Computed values

PBEsol gives LuSSeTl (P$\bar{6}$m2) a m$_h$* (harmonic average over directions) of 0.271 mₑ, a G$_{Hill}$ of 27.85 GPa, a polycrystalline Young's modulus (Hill) of 70.37 GPa, an elastic stiffness constant C$_{11}$ of 84.03 GPa and an elastic stiffness constant C$_{12}$ of 28.73 GPa.
PBEsol gives Al$_7$As$_2$P$_5$ (R3m) a m$_h$* (harmonic average over directions) of 0.394 mₑ, a G$_{Hill}$ of 43.86 GPa, a polycrystalline Young's modulus (Hill) of 111.8 GPa, an elastic stiffness constant C$_{11}$ of 149.6 GPa and an elastic stiffness constant C$_{12}$ of 53.54 GPa.
HSE06 predicts that Mg2TiCu (I4/mmm) has a formation enthalpy of 0.08 eV atom⁻¹.
LDA (VWN) gives MoP$_2$ (C2/m) a density of electronic states g(E) within roughly 0.2 eV on either side of the Fermi level of 0.249 states/eV per atom.
r2SCAN gives CoHfZn (Cmcm) (-0.75% axial strain in the [100] direction) a lowest optical-branch frequency at the BZ center (negative for an imaginary mode) of 122.4 1/cm.
HSE06 gives B2 PdAl (Pm-3m) (+1.12% shear strain between [110] and [001]) a density of electronic states g(E) within roughly 0.2 eV on either side of the Fermi level of 0.258 states/eV per atom, a mean Fermi velocity ⟨v$_F$⟩ of 12.73 10⁵ m/s, a ΔE vs. the undeformed cell of 0.418 meV/atom and a shear stress of 0.776 GPa.
HSE06 predicts that Cl$_2$F$_4$InTl (C2/m) has a computed minimum direct energy gap of 2.629 eV.
HSE06 predicts that Al$_2$MgO$_4$ spinel (Fd$\bar{3}$m) (-1.5% axial strain in the [111] direction) has a computed minimum direct energy gap of 7.211 eV.